Compound  System  Theory  Remark  Eigenvalue of A(²⁹Si) closest to zero [MHz]  ²⁹Si A-tensor principal component of second-largest magnitude [MHz]  ²⁹Si principal hyperfine coupling constant of largest magnitude [MHz]
4H-silicon carbide  scandium–carbon defect pair (Sc_Si–C_i), 4H polytype, charge -2, spin 1/2, on the quasi-cubic site of Si, about Cs symmetry, nucleus: Si with 4 C at 1.73 to 1.88 Å, 1.73 Å from the atom with the most spin, mean of 2 alike  DFT-HSE06  the isotropic part lacks core polarization  11.7  14.3  15.7